Relaxed structures from a DFT study of interstitial H in amorphous Ga-Sn-Zn oxide (Ga:Sn:Zn = 1:2:4)

They can include metastable forms and reference structures, such as a clean host or a free molecule. Learned potentials proposed many of the starting structures, and made any amorphous part.

A periodic cell (Ga10HO95Sn20Zn40, charge -1), relaxed in r2SCAN:
166
Lattice="12.6752 0 0 0 12.6752 0 0 0 12.6752" pbc="T T T"
O 12.024 1.322 0.08
O 1.745 8.911 0.122
O 8.868 1.557 0.26
O 0.398 3.722 0.269
O 5.007 5.92 0.288
Zn 5.57 11.488 0.372
Ga 8.749 12.439 0.367
Sn 8.244 8.287 0.522
O 6.336 8.849 0.516
O 4.304 0.411 0.713
O 5.907 2.891 0.73
Zn 2.316 3.659 0.934
O 12.304 10.509 0.865
O 10.195 8.506 1.005
Ga 7.763 2.782 1.059
O 2.282 5.703 1.119
Sn 0.062 5.558 1.224
Zn 2.41 12.545 1.172
O 10.654 5.451 1.251
Ga 12.468 2.403 1.596
Ga 3.946 6.375 1.728
Zn 10.635 10.356 1.847
O 8.779 11.296 1.809
Zn 2.065 9.241 1.962
O 1.195 1.219 2.085
Sn 5.088 1.733 2.143
Zn 5.579 9.049 2.25
O 6.942 0.886 2.302
O 8.188 7.237 2.33
O 3.776 8.179 2.267
O 3.371 2.853 2.377
O 12.386 7.183 2.447
O 5.68 11.015 2.415
O 10.913 2.292 2.54
O 2.402 11.135 2.498
O 8.287 3.608 2.623
O 0.287 4.084 2.699
Sn 10.292 7.259 2.66
Zn 10.269 4.075 2.849
O 4.877 5.651 3.123
O 11.461 11.635 3.254
Sn 7.449 11.843 3.258
Zn 6.684 6.378 3.442
Zn 10.739 0.774 3.619
O 10.607 9.047 3.596
Zn 4.025 11.362 3.575
O 4.099 0.648 3.71
Sn 2.263 1.539 3.721
Zn 0.701 10.999 3.719
O 5.66 2.828 3.859
O 10.428 5.731 3.914
O 1.516 8.978 3.85
O 5.849 8.203 4
Zn 4.142 4.202 4.131
Sn 0.89 7.071 4.202
O 8.065 10.12 4.178
Zn 3.73 8.51 4.29
O 9.125 12.471 4.414
Sn 7.578 3.341 4.457
Zn 0.751 4.352 4.519
O 1.431 0.001 4.72
Sn 10.281 10.681 4.669
O 2.384 3.183 4.814
O 7.404 5.284 4.937
O 6.515 12.352 5.059
Zn 5.444 1.279 5.239
O 9.504 3.365 5.192
O 3.948 10.311 5.213
O 11.517 1.191 5.398
Sn 7.073 8.896 5.388
Zn 9.397 5.446 5.453
O 12.185 10.746 5.62
O 3.179 7.304 5.694
O 12.379 7.461 5.8
O 8.553 7.613 5.771
O 4.314 4.712 6.049
O 7.008 2.431 6.121
O 12.557 4.174 6.169
Ga 10.289 2.159 6.346
H 2.667 7.905 6.309
Sn 0.189 0.019 6.358
O 9.408 10.677 6.491
Sn 7.907 12.062 6.484
Zn 2.781 2.895 6.721
Zn 0.066 9.143 6.688
O 4.375 1.807 6.77
Zn 11.974 5.902 6.778
Ga 4.415 6.376 6.824
O 5.85 7.68 6.77
Zn 5.662 3.616 6.87
O 6.807 10.18 6.899
Zn 7.482 6.397 7.011
Sn 3.224 10.645 7.021
O 9.131 0.912 7.095
O 1.105 1.669 7.109
O 1.966 9.009 7.235
O 9.95 5.808 7.3
Zn 9.747 7.92 7.31
O 1.523 11.61 7.441
O 6.229 5.281 7.887
O 11.641 12.282 7.939
O 10.866 2.851 8.036
Sn 0.235 3.216 7.993
O 11.248 8.834 8.032
Zn 10.604 10.651 8.024
O 6.89 0.067 8.136
O 2.175 3.955 8.215
O 4.117 11.965 8.215
Zn 8.011 1.988 8.257
O 3.495 6.659 8.413
O 8.11 7.905 8.44
O 4.269 9.425 8.422
Sn 6.297 8.873 8.494
Sn 4.923 1.068 8.573
O 6.17 2.652 8.724
O 12.293 5.115 8.652
Zn 1.656 5.678 9
Sn 10.319 4.734 9.087
Sn 2.591 8.43 9.142
O 8.478 3.862 9.204
Zn 0.769 11.635 9.23
Zn 10.531 0.318 9.411
Ga 6.708 4.308 9.36
O 0.932 7.403 9.483
O 9.336 11.178 9.536
O 3.488 1.81 9.753
Zn 11.721 7.755 9.785
O 6.44 10.392 9.797
Zn 4.561 11.059 9.914
O 8.776 1.075 10.003
O 0.687 2.715 9.955
O 2.064 10.261 9.963
O 10.2 6.473 10.134
O 6.012 7.649 10.102
Sn 7.459 12.096 10.08
Ga 2.46 3.291 10.214
Zn 4.469 6.23 10.167
Zn 8.434 7.496 10.289
O 5.519 0.273 10.394
O 12.162 12.384 10.393
O 2.669 5.128 10.648
O 5.719 4.796 10.762
O 10.591 3.791 10.934
O 3.418 7.83 10.942
O 11.58 9.334 10.924
Ga 10.008 10.226 11.026
Zn 9.013 2.602 11.213
Zn 12.194 2.779 11.422
O 8.593 9.163 11.413
Zn 4.167 1.219 11.565
Zn 5.212 8.646 11.583
Zn 1.996 6.74 11.836
Ga 2.412 10.275 11.798
O 4.292 10.484 11.819
O 3.195 2.89 12.048
O 8.259 6.634 12.079
O 7.271 11.877 12.1
Zn 9.81 5.292 12.164
O 10.218 11.667 12.197
O 1.681 11.959 12.179
Zn 4.675 4.079 12.308
O 0.094 6.747 12.293
Sn 12.282 12.089 12.331
O 8.169 4.029 12.374
Zn 6.801 5.459 12.375
Zn 12.378 8.682 12.62

A periodic cell (Ga10HO95Sn20Zn40, charge -1), relaxed in HSE06:
166
Lattice="12.6752 0 0 0 12.6752 0 0 0 12.6752" pbc="T T T"
O 12.039 1.326 0.078
O 1.753 8.945 0.129
O 8.851 1.549 0.26
O 0.393 3.732 0.281
O 5.011 5.91 0.292
Zn 5.569 11.507 0.373
Ga 8.744 12.434 0.358
Sn 8.251 8.259 0.521
O 6.354 8.816 0.524
O 4.305 0.421 0.718
O 5.903 2.88 0.734
O 12.283 10.526 0.844
Zn 2.314 3.659 0.938
O 10.178 8.504 1.026
Ga 7.752 2.771 1.061
O 2.292 5.701 1.125
Sn 0.066 5.562 1.244
Zn 2.408 12.55 1.174
O 10.669 5.447 1.252
Ga 12.475 2.41 1.596
Ga 3.953 6.374 1.729
Zn 10.628 10.356 1.847
O 8.774 11.312 1.808
Zn 2.099 9.253 1.966
O 1.204 1.236 2.089
Sn 5.085 1.735 2.147
O 6.92 0.872 2.304
O 8.196 7.227 2.324
O 3.793 8.177 2.277
Zn 5.599 9.049 2.255
O 3.374 2.842 2.377
O 5.687 11.014 2.42
O 10.931 2.297 2.543
O 12.37 7.175 2.466
O 2.406 11.148 2.509
O 8.284 3.573 2.632
O 0.305 4.094 2.698
Sn 10.289 7.269 2.672
Zn 10.258 4.079 2.83
O 4.883 5.656 3.12
O 11.46 11.627 3.256
Sn 7.451 11.846 3.258
Zn 6.686 6.383 3.455
Zn 10.746 0.776 3.62
O 10.574 9.054 3.609
Zn 4.032 11.374 3.585
O 4.096 0.659 3.714
Sn 2.269 1.54 3.716
Zn 0.703 11.009 3.725
O 5.667 2.828 3.849
O 1.509 8.977 3.841
O 10.405 5.736 3.903
O 5.861 8.213 4.017
Zn 4.16 4.207 4.14
Sn 0.894 7.081 4.196
O 8.05 10.133 4.184
Zn 3.74 8.516 4.301
O 9.127 12.465 4.396
Sn 7.572 3.342 4.458
Zn 0.79 4.361 4.521
O 1.41 0.03 4.719
Sn 10.276 10.696 4.664
O 2.397 3.16 4.819
O 7.406 5.274 4.936
O 6.531 12.361 5.059
Zn 5.449 1.289 5.241
O 9.488 3.353 5.194
O 3.925 10.325 5.229
O 11.501 1.173 5.415
Zn 9.39 5.426 5.447
Sn 7.08 8.908 5.394
O 12.169 10.755 5.623
O 3.164 7.326 5.702
O 12.398 7.452 5.795
O 8.53 7.614 5.778
O 4.332 4.741 6.04
O 6.991 2.443 6.107
O 12.58 4.169 6.167
Ga 10.28 2.155 6.347
H 2.658 7.925 6.316
Sn 0.175 0.013 6.359
O 9.395 10.699 6.473
Sn 7.898 12.064 6.482
Zn 2.743 2.819 6.731
Zn 0.062 9.138 6.679
O 4.384 1.809 6.786
Zn 11.971 5.887 6.761
Ga 4.398 6.393 6.817
O 5.837 7.688 6.78
Zn 5.648 3.622 6.879
O 6.809 10.174 6.898
Zn 7.453 6.407 7.009
Sn 3.22 10.645 7.035
O 9.11 0.915 7.079
O 1.068 1.66 7.128
O 9.954 5.796 7.288
Zn 9.734 7.888 7.322
O 1.967 9.024 7.253
O 1.532 11.623 7.425
O 6.235 5.27 7.9
O 11.647 12.26 7.946
O 10.864 2.867 8.021
Sn 0.226 3.226 7.991
O 11.235 8.832 8.012
Zn 10.579 10.644 8.012
O 6.894 0.055 8.137
O 2.167 3.938 8.204
O 4.118 11.971 8.208
Zn 8.015 1.976 8.274
O 3.49 6.672 8.408
O 8.091 7.907 8.443
O 4.264 9.432 8.428
Sn 6.29 8.873 8.492
Sn 4.931 1.063 8.579
O 12.287 5.109 8.645
O 6.178 2.639 8.731
Zn 1.669 5.674 8.986
Sn 10.319 4.733 9.08
Sn 2.591 8.432 9.149
O 8.487 3.862 9.209
Zn 0.773 11.637 9.219
Zn 10.533 0.282 9.432
Ga 6.716 4.294 9.359
O 0.941 7.401 9.473
O 9.333 11.169 9.548
O 3.502 1.814 9.749
Zn 11.727 7.764 9.758
O 6.452 10.395 9.778
O 0.685 2.725 9.947
Zn 4.577 11.057 9.905
O 8.773 1.059 10.006
O 2.064 10.258 9.96
O 10.204 6.476 10.092
O 5.994 7.667 10.095
Sn 7.46 12.091 10.074
Ga 2.46 3.285 10.2
Zn 4.477 6.238 10.153
Zn 8.46 7.506 10.287
O 5.525 0.27 10.387
O 12.169 12.373 10.4
O 2.678 5.119 10.628
O 5.731 4.797 10.756
O 10.588 3.795 10.925
O 3.407 7.827 10.94
O 11.568 9.322 10.92
Ga 10.009 10.225 11.04
Zn 9.015 2.595 11.218
Zn 12.206 2.803 11.425
O 8.606 9.153 11.432
Zn 4.17 1.229 11.566
Zn 5.208 8.648 11.591
Zn 2.005 6.703 11.829
Ga 2.416 10.289 11.79
O 4.296 10.488 11.814
O 3.195 2.899 12.041
O 8.275 6.622 12.072
O 7.272 11.876 12.085
Zn 9.806 5.264 12.181
O 10.217 11.68 12.187
O 1.675 11.962 12.185
Zn 4.681 4.078 12.298
O 0.118 6.748 12.324
Sn 12.282 12.101 12.33
O 8.165 4.018 12.385
Zn 6.806 5.459 12.363
Zn 12.408 8.695 12.602

A periodic cell (Ga10O95Sn20Zn40), relaxed in r2SCAN:
165
Lattice="12.6752 0 0 0 12.6752 0 0 0 12.6752" pbc="T T T"
O 12.028 1.376 0.097
O 1.816 8.999 0.069
O 8.879 1.621 0.245
O 5.017 5.984 0.26
Zn 5.608 11.495 0.332
Ga 8.749 12.511 0.336
O 0.449 3.754 0.368
O 6.425 8.802 0.491
Sn 8.361 8.303 0.611
O 4.396 0.447 0.688
O 5.941 2.93 0.78
O 12.441 10.642 0.884
Zn 2.394 3.62 0.965
Ga 7.793 2.84 1.087
Zn 2.5 12.626 1.072
O 10.292 8.618 1.265
Sn 0.225 5.555 1.389
O 2.344 5.597 1.353
O 10.785 5.557 1.393
Ga 12.489 2.389 1.638
Zn 10.642 10.583 1.644
Ga 3.998 6.381 1.741
O 8.779 11.362 1.779
Zn 2.228 9.359 1.881
O 1.246 1.216 2.05
Sn 5.152 1.725 2.166
Zn 5.617 9.052 2.176
O 6.999 0.895 2.328
O 3.808 8.196 2.268
O 3.428 2.835 2.438
O 8.294 7.204 2.383
O 5.729 11.009 2.391
O 2.511 11.242 2.397
O 10.936 2.26 2.597
O 8.329 3.604 2.681
O 0.302 4.004 2.809
Sn 10.379 7.231 2.834
Zn 10.298 4.051 2.935
O 12.634 6.963 2.853
O 4.983 5.628 3.084
O 11.387 11.552 3.245
Sn 7.477 11.832 3.253
Zn 6.774 6.33 3.386
Zn 0.684 11.147 3.491
Zn 4.072 11.332 3.561
O 4.153 0.616 3.736
Zn 10.679 0.736 3.668
Sn 2.315 1.479 3.703
O 1.426 9.306 3.704
O 5.687 2.808 3.889
O 5.938 8.198 3.925
O 10.438 5.659 4.039
Zn 4.158 4.193 4.077
O 10.784 8.719 4.112
O 8.162 10.047 4.082
Zn 3.97 8.436 4.318
Sn 0.983 7.581 4.446
Sn 7.591 3.291 4.504
O 9.125 12.422 4.464
Zn 0.395 3.807 4.622
Sn 10.282 10.549 4.679
O 1.382 12.648 4.662
O 2.273 3.08 4.844
O 7.392 5.242 4.951
O 6.524 12.308 5.049
O 2.854 7.048 5.072
O 3.967 10.239 5.175
Zn 5.457 1.254 5.268
O 9.501 3.337 5.272
Sn 7.108 8.91 5.346
O 11.544 1.228 5.39
Zn 9.365 5.402 5.558
O 12.11 10.734 5.691
O 8.445 7.53 5.828
O 4.246 4.732 5.973
O 12.625 7.359 6.058
O 6.98 2.421 6.174
O 12.415 4.034 6.285
Sn 0.164 12.649 6.331
Ga 10.341 2.163 6.422
O 9.342 10.614 6.492
Sn 7.937 12.074 6.463
Ga 4.017 6.452 6.552
O 5.599 7.633 6.636
Zn 2.705 2.796 6.731
O 4.383 1.847 6.783
Zn 11.956 5.801 6.843
Zn 7.159 6.309 6.762
Zn 0.011 9.211 6.844
Zn 5.576 3.639 6.891
O 6.744 10.126 6.857
Sn 3.217 10.623 6.977
O 9.164 0.899 7.117
O 1.062 1.609 7.166
O 1.923 9.042 7.216
O 10.018 5.783 7.35
Zn 9.645 7.832 7.392
O 1.544 11.635 7.403
O 6.224 5.2 7.92
O 11.634 12.259 7.934
Zn 10.541 10.66 8.019
O 6.911 0.035 8.112
Sn 0.224 3.123 8.131
O 11.169 8.818 8.052
O 4.151 11.955 8.14
O 10.866 2.749 8.182
O 2.15 3.901 8.22
O 3.318 6.669 8.244
Zn 8.002 1.966 8.261
Sn 6.239 8.812 8.443
O 4.246 9.421 8.403
O 8.041 7.901 8.477
Sn 4.936 1.054 8.566
O 12.316 5.051 8.731
O 6.2 2.609 8.785
Zn 1.631 5.666 8.953
Sn 2.542 8.446 9.08
Sn 10.327 4.778 9.182
Zn 0.767 11.685 9.192
Zn 10.531 0.415 9.345
O 8.521 3.844 9.314
Ga 6.739 4.28 9.384
O 0.924 7.394 9.63
O 9.366 11.19 9.571
O 3.514 1.815 9.755
Zn 11.705 7.829 9.79
O 6.475 10.34 9.756
O 2.05 10.292 9.909
Zn 4.606 11.029 9.85
O 8.767 1.076 10.017
O 0.736 2.689 10.068
Zn 4.45 6.218 10.086
O 10.218 6.566 10.108
O 5.957 7.609 10.072
Sn 7.474 12.065 10.051
Ga 2.508 3.304 10.233
Zn 8.451 7.561 10.322
O 5.521 0.22 10.368
O 12.15 12.437 10.363
O 2.688 5.158 10.602
O 5.745 4.811 10.771
O 3.408 7.837 10.85
O 10.612 3.882 11.044
O 11.646 9.39 10.97
Ga 10.073 10.289 11.052
Zn 8.995 2.664 11.192
Zn 4.221 1.237 11.541
Zn 12.215 2.882 11.499
O 8.715 9.181 11.51
Zn 1.89 6.833 11.635
Zn 5.225 8.618 11.569
Ga 2.462 10.347 11.72
O 4.344 10.473 11.787
O 3.259 2.921 12.055
O 8.357 6.673 12.13
O 7.307 11.881 12.071
O 1.762 12.056 12.078
Zn 4.743 4.11 12.335
Zn 9.841 5.295 12.346
Zn 6.826 5.559 12.336
O 10.285 11.673 12.303
Sn 12.37 12.179 12.285
O 8.191 4.102 12.434
O 0.181 6.83 12.524
Zn 12.485 8.79 12.642
